Compound  Symmetry  System  Theory  V_Zr formation energy (RPA-corrected) [eV]
ZrPdSn  F-43m  neutral Zr vacancy  r2SCAN with the RPA's correction  5.10